* monoclinic Ti4TaAl5 intermetallic (P2/m, no. 10), neutral Ta-on-Ti antisite (Ta_Ti) (next to 8 Al and 4 Ti), 30-site supercell: OFR2 DOS near EF (about ±0.4 eV) 0.722 states/eV per atom
* Cu3Au-type NbIr3, Nb-site Cu (Cu_Nb), 1 out of 8: GGA-PBEsol DOS near EF (about ±0.4 eV) 0.596 states/eV per atom
* tetragonal FeRh5Pt4 intermetallic (P4/mmm, no. 123): LDA (remark: not the ground state) DOS near EF (about ±0.4 eV) 1.573 states/eV per atom, maximum atom-resolved spin moment 0.000 μ_B, DOS spin polarization near EF 4.47 %
* orthorhombic ordered Zr2.5Ti2.5Ge3 (Amm2, no. 38), Ge-site As (As_Ge) (site 1 of 4), 1 out of 12: HISS DOS near EF (about ±0.4 eV) 0.380 states/eV per atom
* cubic MgYNiCu intermetallic (F-43m, no. 216), Mg-site In (In_Mg), 1 out of 8: HSE12s DOS near EF (about ±0.4 eV) 0.550 states/eV per atom
* orthorhombic CuAl2O4 (copper aluminate) (Fddd, no. 70), Cu-site Ge (Ge_Cu), 1 out of 4: HSEsol (remark: doubtful: the cells may differ in a second way, such as a distortion that only some of them made, so their differences needn't come from the stated change) DOS near EF (about ±0.4 eV) 0.087 states/eV per atom
* orthorhombic VCrB2 (vanadium chromium boride) (Amm2, no. 38), neutral B-site vacancy (v_B) (site 2 of 2), 28-site supercell: GGA-PBEsol DOS near EF (about ±0.4 eV) 0.486 states/eV per atom
* triclinic PdCoNiSn4 intermetallic (P1, no. 1): GGA-PBEsol DOS near EF (about ±0.4 eV) 0.530 states/eV per atom, mixing enthalpy with respect to C2/m PdNi2Sn4 and C2/m PdCo2Sn4 -0.699 meV atom⁻¹